When a (2-1-12)-oriented surface of trigonal NiSrTeO6 (P312) is calculated with r2SCAN+rVV10, the ionisation energy I at the semilocal level is 6.57 eV and the semilocal EA is 4.85 eV.